DFT (r2SCAN) run on amorphous InZnO_x (In/Zn = 1/5), Zn atom (bonded to 4 O; 3.57 Å from the defect) at an O vacancy holding one H (charge -1; as H on metal; the missing O was bonded to 1 In and 3 Zn; nearest metals Zn at 1.8 Å, Zn at 2.0 Å, Zn at 2.2 Å, In at 2.7 Å and Zn at 3.0 Å) (remark: not checked against measurements; a learned potential made the glass; it may ionize in a larger cell; metals trap two of the electrons, and in HSE06 such forms are almost never as stable as charge +1; includes a lasting rearrangement of the glass; without the cell's charged background, about 0.2 eV higher per unit of positive charge; with the core hole its sign may differ) finished: Zn 1s binding energy shift without final-state effects, relative to the Zn average in the defect-free film = 0.25 eV, initial-state contribution to the Zn 1s binding energy shift, referenced to the same atom with no defect present = 0.11 eV
DFT (r2SCAN) run on amorphous GaZnO_x (Ga/Zn = 1/2), Zn atom (neighbours O at 1.89, 1.92, 2.04 and 2.06 Å; nearest metal Zn at 2.51 Å; 1.93 Å from the defect) at an O vacancy (charge +2; the missing O was bonded to 1 Ga and 2 Zn; nearest metals Zn at 1.9 Å, Ga at 2.2 Å, Zn at 2.6 Å, Ga at 3.2 Å and Ga at 3.9 Å) (remark: not checked against measurements; a learned potential made the glass; includes a lasting rearrangement of the glass; without the cell's charged background, about 0.2 eV higher per unit of positive charge; with the core hole its sign may differ) finished: Zn 1s binding energy shift without final-state effects, relative to the Zn average in the defect-free film = 0.61 eV, initial-state contribution to the Zn 1s binding energy shift, referenced to the same atom with no defect present = 0.69 eV
DFT (r2SCAN) run on amorphous In-Zn oxide (In:Zn = 1:2), Zn atom (bonded to 3 O and 1 H; to 4 O without the defect; 1.70 Å from the defect) at an O vacancy holding one H (charge -1; as H on metal; the missing O was bonded to 5 Zn; nearest metals Zn at 1.8 Å, Zn at 1.9 Å, Zn at 2.1 Å, Zn at 2.2 Å and Zn at 2.3 Å) (remark: not checked against measurements; a learned potential made the glass; it may ionize in a larger cell; metals trap two of the electrons, and in HSE06 such forms are almost never as stable as charge +1; without the cell's charged background, about 0.2 eV higher per unit of positive charge; with the core hole its sign may differ) finished: Zn 1s binding energy shift without final-state effects, relative to the Zn average in the defect-free film = 0.45 eV, initial-state contribution to the Zn 1s binding energy shift, referenced to the same atom with no defect present = 0.33 eV
DFT (r2SCAN) run on amorphous InZnO_x (In/Zn = 1/1), Zn atom (bonded to 4 O; 3.73 Å from the defect) at an O vacancy (charge +2; the missing O was bonded to 1 In and 2 Zn; nearest metals Zn at 2.1 Å, Zn at 2.1 Å, In at 2.5 Å, In at 3.4 Å and Zn at 3.5 Å) (remark: not checked against measurements; a learned potential made the glass; without the cell's charged background, about 0.2 eV higher per unit of positive charge; with the core hole its sign may differ) finished: Zn 1s binding energy shift without final-state effects, relative to the Zn average in the defect-free film = -0.15 eV, initial-state contribution to the Zn 1s binding energy shift, referenced to the same atom with no defect present = -0.09 eV
DFT (r2SCAN) run on amorphous GaZnO_x (Ga/Zn = 1/5), Zn atom (bonded to 4 O; 3.98 Å from the defect) at an O vacancy (charge +2; the missing O was bonded to 4 Zn; nearest metals Zn at 2.1 Å, Zn at 2.4 Å, Zn at 2.6 Å, Zn at 3.0 Å and Ga at 3.2 Å) (remark: not checked against measurements; a learned potential made the glass; includes a lasting rearrangement of the glass; without the cell's charged background, about 0.2 eV higher per unit of positive charge; with the core hole its sign may differ) finished: Zn 1s binding energy shift without final-state effects, relative to the Zn average in the defect-free film = 0.14 eV, initial-state contribution to the Zn 1s binding energy shift, referenced to the same atom with no defect present = -0.01 eV
DFT (r2SCAN) run on amorphous GaZnO_x (Ga/Zn = 1/1), Zn atom (bonded to 4 O; 3.86 Å from the defect) at interstitial H (charge -1; as H on metal; nearest metals Zn at 1.7 Å, Zn at 1.8 Å, Zn at 2.3 Å, Zn at 2.4 Å and Zn at 2.7 Å) (remark: not checked against measurements; a learned potential made the glass; usually not the lowest form at this charge; includes a lasting rearrangement of the glass; without the cell's charged background, about 0.2 eV higher per unit of positive charge; with the core hole its sign may differ) finished: Zn 1s binding energy shift without final-state effects, relative to the Zn average in the defect-free film = -0.36 eV, initial-state contribution to the Zn 1s binding energy shift, referenced to the same atom with no defect present = 0.20 eV
DFT (r2SCAN) run on amorphous oxide with a metal composition of In:Ga:Zn = 2:1:3, Zn atom (bonded to 4 O; 3.57 Å from the defect) at an O vacancy (charge +2; the missing O was bonded to 2 In and 2 Zn; nearest metals Zn at 2.1 Å, In at 2.3 Å, In at 2.3 Å, Zn at 2.4 Å and Zn at 3.5 Å) (remark: not checked against measurements; a learned potential made the glass; without the cell's charged background, about 0.2 eV higher per unit of positive charge; with the core hole its sign may differ) finished: Zn 1s binding energy shift without final-state effects, relative to the Zn average in the defect-free film = 0.19 eV, initial-state contribution to the Zn 1s binding energy shift, referenced to the same atom with no defect present = 0.02 eV
DFT (r2SCAN) run on amorphous oxide with a metal composition of In:Ga:Zn = 1:1:4, Zn atom (bonded to 3 O and 1 H; to 4 O without the defect; 1.67 Å from the defect) at an O vacancy holding two H (charge 0; as two H on metals; the missing O was bonded to 2 In and 2 Zn; nearest metals In at 2.0 Å, Zn at 2.1 Å, Zn at 2.2 Å, In at 2.9 Å and Ga at 3.1 Å) (remark: not checked against measurements; a learned potential made the glass; with the core hole its sign may differ) finished: Zn 1s binding energy shift without final-state effects, relative to the Zn average in the defect-free film = 0.68 eV, initial-state contribution to the Zn 1s binding energy shift, referenced to the same atom with no defect present = 0.72 eV
DFT (r2SCAN) run on amorphous oxide with a metal composition of In:Ga:Zn = 1:2:1, Zn atom (with a share of the trapped electrons; neighbours O at 1.94, 1.97 and 2.00 Å; nearest metal Ga at 2.51 Å; 1.54 Å from the defect) at an O vacancy (charge 0; the missing O was bonded to 2 In and 1 Ga; nearest metals Zn at 1.5 Å, Ga at 1.8 Å, In at 2.2 Å, In at 2.4 Å and In at 3.7 Å) (remark: not checked against measurements; a learned potential made the glass; with the core hole its sign may differ) finished: Zn 1s binding energy shift without final-state effects, relative to the Zn average in the defect-free film = 1.05 eV, initial-state contribution to the Zn 1s binding energy shift, referenced to the same atom with no defect present = 1.11 eV
DFT (r2SCAN) run on amorphous Ga-Zn oxide (Ga:Zn = 2:1), Zn atom (bonded to 4 O; 3.46 Å from the defect) at interstitial H (charge -1; as a hydroxyl; nearest metals Ga at 2.4 Å, Zn at 2.7 Å, Ga at 2.7 Å, Ga at 3.0 Å and Zn at 3.1 Å) (remark: not checked against measurements; a learned potential made the glass; metals trap two of the electrons; without the cell's charged background, about 0.2 eV higher per unit of positive charge; with the core hole its sign may differ) finished: Zn 1s binding energy shift without final-state effects, relative to the Zn average in the defect-free film = 0.50 eV, initial-state contribution to the Zn 1s binding energy shift, referenced to the same atom with no defect present = 0.28 eV
DFT (r2SCAN) run on amorphous oxide with a metal composition of In:Ga:Zn = 1:3:6, Zn atom (bonded to 4 O; 3.40 Å from the defect) at an O vacancy with one H 2.4 Å away (charge -1; as H on metal; the missing O was bonded to 2 In, 1 Ga and 1 Zn; the metals nearest to the vacant site are In at 1.7 Å, Ga at 1.9 Å, Zn at 2.3 Å, In at 2.6 Å and Zn at 3.4 Å) (remark: not checked against measurements; a learned potential made the glass; it may ionize in a larger cell; metals trap two of the electrons, and in HSE06 such forms are almost never as stable as charge +1; without the cell's charged background, about 0.2 eV higher per unit of positive charge; with the core hole its sign may differ) finished: Zn 1s binding energy shift without final-state effects, relative to the Zn average in the defect-free film = -0.03 eV, initial-state contribution to the Zn 1s binding energy shift, referenced to the same atom with no defect present = 0.03 eV